Calculated properties

When the reaction Si-Si + HBr → Si-Br + H-Si of one molecule with one Si-Si bond in hydrogenated amorphous silicon carbide (SiC:H) with 42% H (modelled as Si40C44H60) (at one 2.39 Å bond picked as typical, with the attacked Si bonded to 1 H, 2 C and 1 Si, and the leaving Si to 2 C and 2 Si at angles of 95°, 115° and 130° to the bond) is calculated with rev-vdW-DF2 on r2SCAN+rVV10 geometries (remark: not checked against measurements; the glass is a bond-switching model), the insertion energy of the intact molecule from the gas phase to a site beside the bond in the empty glass is 0.54 eV. We ran rev-vdW-DF2 on r2SCAN+rVV10 geometries on the reaction W-O + H2O → W-OH + H-O of one molecule with one W-O bond in non-crystalline WO₃ (local geometry of one site selected for a low transition state: W–O 1.76 Å, W–O–W 126°, 5 O nearest neighbours at the attacked W, 2 W at the leaving O) (remark: not checked against measurements; a learned potential made the glass; other bonds change too; its cells are open ones, with large voids; the search is unsure in glasses with a metal) and found that its insertion energy of the intact molecule from the gas phase to a site beside the bond in the empty glass is -0.70 eV.